Computed values

Calculations on Y6Mg5Bi (Immm) with DFT-r2SCAN yield a ρ × λ (worst axis) of 39.2 ×10⁻¹⁶ Ω m². Calculations on KErS2 (R-3m) with r²SCAN+rVV10 yield an electron band mass of 0.54 mₑ. Calculations on Na$_3$VS$_3$O$_{12}$ (P-1) with r²SCAN+U shifted to the HSE06 gap yield a principal refractive index at 589 nm (axis inclined 24° to c) of 1.62, a n(589 nm) at 14° from the b axis of 1.63 and an index of refraction at 55° to the a-axis for a wavelength of 589 nm of 1.65. With DFT-HSE06, we obtain for AuIrBa$_4$Br$_2$ (P2/m) a theoretical E$_{gap}$ of 0.00 eV. With DFT-r2SCAN, we obtain for AlNi$_{14}$Cr (P4/mmm) a net magnetization of 0.33 Bohr magnetons per atom. Calculations on RhSc$_2$Si (Amm2) with DFT-r2SCAN yield an average QTAIM charge of Sc of 1.54 e, an average QTAIM charge of Rh of -1.77 e and an average QTAIM charge of Si of -1.32 e. Calculations on VFeRuPt (Pmmm) with DFT-r2SCAN yield a net magnetization of 0.62 Bohr magnetons per atom. With r²SCAN+U, we obtain for iron orthovanadate-II an average spin moment per Fe atom including induced moments of 5 μ_B.